Simulation summary

ordered GaSe0.25S0.75 [P3m1]; optB88-vdW; theoretical band-gap energy 1.24 eV
WSiC2 [P6_3mc], +3% uniaxial strain along [11-20]; r2SCAN meta-GGA; theoretical band-gap energy 0.00 eV
1T-platinum disulfide, -1.2% biaxial strain in the (0001) plane; HSE06@PBE; theoretical band-gap energy 0.87 eV [observed: unstrained PtS2 (P-3m1): band gap = 0.95 eV (layer-type structure)]
Ge5Si3 [P3m1], +1% uniaxial strain along [11-20], other dimensions held; HSE06 hybrid DFT; theoretical band-gap energy 0.77 eV
WMoSeTe2S [P3m1], +0.5% biaxial strain in the (0001) plane; HSE06 hybrid DFT; theoretical band-gap energy 0.88 eV
ordered InP0.5As0.5 [P3m1]; PBE0; theoretical band-gap energy 1.54 eV
Mg2Cd2HgSe5 [P3m1], +3% biaxial strain in the (11-20) plane, other dimensions held; DFT (PBE) (remark: doubtful: the gap is so narrow that the bands may be crossed or inverted); theoretical band-gap energy 0.13 eV
GeSi5N8 [Pm], -4.5% biaxial strain in the (001) plane, other dimensions held; HSE06@PBE; theoretical band-gap energy 5.91 eV
Ba2ZrHfO6 [P4/mmm]; r2SCAN0; theoretical band-gap energy 5.98 eV
IrCo3 [Pmm2]; WC; theoretical band-gap energy 0.00 eV
CdMgBr2I2 [Pmm2], +2.4% shear strain between [010] and [001]; HSE06@PBE; theoretical band-gap energy 3.19 eV
calcite CaCO3 [R-3c]; HSE06@PBE; theoretical band-gap energy 7.22 eV
KScBr4 [Cmmm], +3% shear strain between [001] and [100]; PBE0; theoretical band-gap energy 4.52 eV
Hf2ZrGeO8 [C222]; PBE0; theoretical band-gap energy 6.24 eV
rutile TiO2 [P42/mnm]; DFT (PBE); theoretical band-gap energy 1.82 eV [observed: band gap = 3.0 eV (rutile, direct)]
4H-zinc sulfide, +0.8% biaxial strain in the (10-10) plane; HSE06@PBE; theoretical band-gap energy 3.36 eV [observed: unstrained ZnS (4H, P63mc): band gap = 3.85 eV]